Simulation summary

With r²SCAN on HSE06 geometries, we obtain for F_O-Nb_Hf in baddeleyite-type hafnium oxide (charge 0, spin 1, on the O site with 3 Hf at a mean 2.08 Å, about C1 symmetry, nucleus: Hf with 7 O at 2.02 to 2.26 Å, 3.92 Å from the atom with the most spin) a net spin on the atom (in its Voronoi cell) of 0.014 electrons.

With RPBE//rev-vdW-DF2, we obtain for dissociation of adsorbed Ir(hfac)(CO)₂ into adsorbed Ir(CF₃C(O)CC(CF₃)O)(CO)₂ and adsorbed H on Ir(111) carrying 11.2 preadsorbed Al atoms per nm² (1.61 nm² cell, hfac: hexafluoroacetylacetonate) (remark: the surface itself rearranges; the layer rearranges into a higher form than its reference, and a lower one may exist; the search may have missed a lower arrangement of the layer; only an estimate, as no saddle converged; further bonds break past the saddle) an energy of the transition state relative to the gas-phase reactant of -0.99 eV.

Calculations on the reaction O-WF5* + HCOOH → O-WF4(O2CH)* + HF (co-reactant's ligand exchange; following O-H* + WF6 → O-WF5* + HF; the grafted W is bonded to one O of the surface) on α-cristobalite SiO2(101) with 4.9 single silanols per nm² (1.63 nm² cell) with r²SCAN+rVV10 yield a highest occupied level of the slab (after the step, with any gaseous product gone, relative to vacuum) of -8.26 eV, a lowest unoccupied level of the slab (after the step, with any gaseous product gone, relative to vacuum) of -5.12 eV and a change in the cell's outward dipole (after the step, with any gaseous product gone, from the surface before the step) of 0.08 e Å.

Calculations on the gas–solid reaction Ni(CO)₄(g) + 9 AlH(CH₃)₂(g) → NiAl₃(s) + 6 Al(CH₃)₃(g) + 4 CO(g) + 9/2 H₂(g), written per Ni(CO)₄ molecule with rev-vdW-DF2 (remark: this method missed its lab check, putting depositions too far uphill) yield an electronic reaction energy of -2.88 eV, a reaction free energy with each gas at 1 bar (200 °C) of -4.75 eV, a reaction free energy with each gas at 1 bar (300 °C) of -5.15 eV and a reaction free energy with each gas at 1 bar (400 °C) of -5.53 eV.

With r²SCAN, we obtain for one F atom replacing one O atom in amorphous In-Ga oxide (In:Ga atomic ratio 1:5) (q = +1, Ga–F–Ga bridging fluoride, bond lengths 1.96 and 2.03 Å) (remark: a learned potential made the glass; it settled at another place or with other bonds) a highest harmonic wavenumber of the defect's atoms, with the host held of 410 cm-1 and a Bader charge of that F of -0.79 e.

Calculations on Al_Ge-P_Ge in diamond-cubic germanium (at the measured lattice, charge 0, C3v symmetry, local vibrational mode: the highest of 3, shared by the defect's Al and P) with RPBE yield a harmonic wavenumber (64-site cell, one k-point) of 410 cm-1.

Calculations on the gas-phase oxidative addition Ru(Me-amd)2(CO) + CH3OH → RuH(Me-amd)2(CH3O)(CO) (Me-amd: N,N'-dimethylacetamidinate) with transition-state theory with Eckart tunneling on PBE0-D3(BJ)//ωB97X-D3(BJ) (remark: the same calculation in ωB97M-V missed its lab check on rates; part of the path wasn't followed, so the barrier may be higher; may be far slower at low pressure) yield a log10 of the rate constant in cm³ molecule⁻¹ s⁻¹ (100 °C, high-pressure limit) of -26.3, a log10 of the rate constant in cm³ molecule⁻¹ s⁻¹ (200 °C, high-pressure limit) of -24.0, a log10 of the rate constant in cm³ molecule⁻¹ s⁻¹ (300 °C, high-pressure limit) of -22.4 and a log10 of the rate constant in cm³ molecule⁻¹ s⁻¹ (400 °C, high-pressure limit) of -21.2.

With r²SCAN, we obtain for monolayer Ga₂O₃ in the α-In₂Se₃ structure (uniform polarization reversal at fixed lattice) (remark: not checked against measurements) a switching barrier of 111.68 meV per 5-atom cell.